transition-state theory on optB88-vdW//r²SCAN+rVV10 gives the reaction SiH(NMe2)3 → SiH(NMe2)2* + NMe2* (SiH(NMe2)3 = tris(dimethylamino)silane) at a full inhibitor layer of (dimethylamino)trimethylsilane (bound by SiMe3(NMe2) → SiC5H14N* + ½ H2; 2.0 per nm²) on clean W(110) (supercell area 1.48 nm², p_gas = 10 Pa) (remark: not checked against measurements; an unconfirmed saddle; other bonds change too; the inhibitors move aside, over an unknown barrier; with estimated vibrations) a log10 of the surface reaction rate constant relative to the adsorbed state, k in s⁻¹, T = 250 °C of -7.3.
transition-state theory with Eckart tunneling on ωB97M-V//ωB97X-D3(BJ) gives the gas-phase formation of Ti(C2H5)Cl3 and Al(C2H5)2Cl from TiCl4 and Al(C2H5)3 via ligand exchange (remark: not checked against measurements; overstated, as the saddle lies below the reactants) a log10 of the per-collision reaction probability at 100 °C in the high-pressure limit of -3.7, a log10 of the per-collision reaction probability at 200 °C in the high-pressure limit of -4.2, a log10 of the per-collision reaction probability at 300 °C in the high-pressure limit of -4.5 and a log10 of the per-collision reaction probability at 400 °C in the high-pressure limit of -4.7.
ωB97M-V//ωB97X-D3(BJ) predicts that the gas-phase dissociative ionization e⁻ + InMe(iBu) → InMe⁺ + iBu + 2 e⁻ (remark: not checked against measurements) has a thermochemical threshold at 0 K of 8.39 eV.
PBEsol on r²SCAN+rVV10 geometries predicts that a slab model of the orthorhombic Pca21 ZrO2 (010) surface (free-standing, 6 cation layers) (polar axis [001], HCl-covered surfaces (2 HCl/27 Å² each)) (remark: not checked against measurements; sensitive to the arrangement of H) has a size of the vacuum-level shift from one face to the other of 0.00 eV.
PBE0-D3(BJ)//ωB97X-D3(BJ) gives the gas-phase dissociation Ir(OMe)2 → Ir(OMe) + OCH3 (remark: not checked against measurements; a ground state's spin is unsure) a bond dissociation energy D_0 of 3.49 eV.
ωB97X-D3(BJ) predicts that gaseous MoCl3(NMe2)⁻ (quartet, anion of: trichloro(dimethylamido)molybdenum) has a minimum center–ligand bond length r(Mo–Cl) of 2.350 angstrom, a longest centre–ligand distance r_max(Mo–Cl) of 2.412 angstrom, a Mo-N internuclear distance of 1.942 angstrom, a smallest Cl–Mo–Cl valence angle of 97 °, a widest Cl–Mo–Cl angle of 145 ° and a narrowest Cl–Mo–N angle of 99 °.
DFT-r2SCAN predicts that magnesium diffusing by the vacancy mechanism in TiAl3 [I4/mmm] (substituting for Al, as a complex with a vacant Al site) has a Bader charge on Mg in the most stable configuration of 1.51 e, a magnetic moment of Mg in the lowest-energy state of 0.0 Bohr magnetons, a ΔV_rel (ground state) of 2.7 Å^3, a minimum Mg-Al distance in the ground state of 2.79 angstrom and a minimum Mg-Ti distance in the ground state of 2.81 angstrom.
PBE0-D3(BJ)//ωB97X-D3(BJ) predicts that the reactant adduct in the vapor-phase ligand-exchange step MoCl4 + AlH(CH3)2 → MoHCl3 + Al(CH3)2Cl (2S+1 = 3) (remark: not checked against measurements) has an enthalpy at 298 K with respect to the infinitely separated reactants of -53.0 kJ/mol.
HSE06 on r²SCAN geometries predicts that an O atom (bonded to 2 In and 2 Zn; 3.53 Å from the defect) at an O vacancy holding one H (charge +1; as H on metal; the missing O was bonded to 1 In, 1 Ga and 1 Zn; nearest metals In at 2.1 Å, Zn at 2.4 Å, Ga at 3.3 Å, In at 3.5 Å and Zn at 3.7 Å) in low-density amorphous structure of InGaZnO4 at 5.24 grams per cubic centimetre (remark: such values missed their lab check; a learned potential made the glass; includes a lasting rearrangement of the glass) has a ¹⁷O quadrupolar coupling constant C_Q of -1.89 MHz.
transition-state theory on ωB97M(2)//PBE0-D3(BJ) gives the gas-phase reaction Sc(NHMe)3 → ScH(NHMe)2 + HN=CH2 (remark: not checked against measurements; the saddle lies below the separated products) a log10 k_uni (s⁻¹) in the high-pressure limit at 200 °C of -5.1, a log10 k_uni (s⁻¹) in the high-pressure limit at 300 °C of -1.0 and a log10 k_uni (s⁻¹) in the high-pressure limit at 400 °C of 1.8.
r²SCAN ΔSCF gives an In atom (neighbours O at 2.11, 2.14, 2.19, 2.19, 2.23 and 2.35 Å; nearest metal Ga at 3.03 Å) in amorphous In-Ga-Zn oxide (In:Ga:Zn = 5:1:3) (defect-free, quenched sample 1) (remark: not checked against measurements; a learned potential made the glass) an In 3d binding energy relative to the average for indium in the defect-free film of -0.08 eV.
DD-RSH-CAM gives interstitial Cr in ZnTe [F-43m] (remark: a lower state may be missing; spin-orbit coupling matters here, and is left out; less sure for a partly filled d or f shell; this method missed its lab check) a charge-state transition level (2+/+) referenced to the VBM of 0.47 eV and a charge-state transition level (2+/+) under the CBM of 2.33 eV.
ωB97M-V//ωB97X-D3(BJ) predicts that the gas-phase dissociative ionization e⁻ + Ta(NtBu)Cl3 → TaCl3⁺ + NtBu + 2 e⁻ (remark: not checked against measurements) has a thermochemical threshold at 0 K of 13.74 eV.
B2GP-PLYP-D3(BJ)//ωB97X-D3(BJ) predicts that the gas-phase dissociation WO(OMe) → W(OMe) + O (remark: not checked against measurements; a ground state's spin is unsure) has a bond dissociation energy D_0 of 7.84 eV.
ωB97M-V//r²SCAN+rVV10 gives the reaction Si* + F* + Htfac(g) → Si(tfac)* + HF(g) (tfac = trifluoroacetylacetonate) at a top Si atom (originally bonded to 3 O and 1 F) on α-cristobalite SiO2(101) with 4.9 F atoms per nm² (surface unit cell of 1.63 nm²) (remark: not checked against measurements) a ΔE of ligand uptake of 0.52 eV.
PBE0-D3(BJ)/SMD//B3LYP-D4 predicts that aqueous Si–O hydrolysis (cluster: Si(OH)3-OSi(OH)3, model for: SiO2, reagent: H2O, assisting species: H3PO4) (1 M etchant, 3 more waters treated explicitly, associative channel) (remark: this method missed its lab check; a structure keeps a stray imaginary mode) has a free energy of intermediate 2 (an adduct) with respect to the isolated reactants at 25 °C of 78.1 kJ/mol.